DFT results

We ran CHGNet 0.3.0 (machine-learned potential) on orthorhombic Ca$_2$Zn$_3$O$_5$ (Immm) (remark: without LO-TO splitting) and found that its highest zone-center phonon is 601 cm-1.
We ran DFT-PBE on monoclinic ordered Ge$_{0.75}$Si$_{0.25}$O$_2$ (P2) (remark: without LO-TO splitting) and found that its highest zone-center phonon is 786 cm-1.
We ran MACE-MPA-0 (machine-learned potential) on monoclinic Bi$_3$AlO$_6$ (Cm) (remark: without LO-TO splitting) and found that its highest zone-center phonon is 615 cm-1.
We ran DFT (LDA) on cubic ordered InSb$_{0.25}$P$_{0.75}$ (P$\bar{4}$3m) (+2.4% (001) biaxial strain, out-of-plane dimension fixed) (remark: without LO-TO splitting) and found that its highest zone-center phonon is 284 cm-1.